DFT results

At the DFT-r2SCAN level, KNa$_{11}$Al$_{4}$F$_{24}$ in P1, No. 1 shows a max. k_t² of 0.1 %, a piezoelectric charge coefficient d$_{33}$ along the direction of its maximum of 1.4 pC/N, a maximum longitudinal piezoelectric stress coefficient of 0.08 C/m2, a highest e$_{31}$,f of a substrate-clamped film of 0.09 C/m2, a g$_{33}$,max of 24.8 mV m/N and a largest ratio of the squared effective piezoelectric coefficient e$_{31}$,f to the absolute permittivity of 0.1 GPa.